r²SCAN gives NiPdAg [P4/nmm] an average Bader volume of Ni of 10.8 Å3, an average Bader volume of Pd of 15.8 Å3 and an average Bader volume of Ag of 16.1 Å3.
r²SCAN predicts that Hg4CdF10 [I4/m] has an average Bader volume of Hg of 17.2 Å3, an average Bader volume of Cd of 13.9 Å3 and an average Bader volume of F of 12.7 Å3.
r²SCAN predicts that Sc2AgIn [P4/mmm] has an average Bader volume of Sc of 12.7 Å3, an average Bader volume of Ag of 28.5 Å3 and an average Bader volume of In of 31.2 Å3.
r²SCAN predicts that La2Zn5Al [Cmcm] has an average Bader volume of La of 23.5 Å3, an average Bader volume of Zn of 19.9 Å3 and an average Bader volume of Al of 21.4 Å3.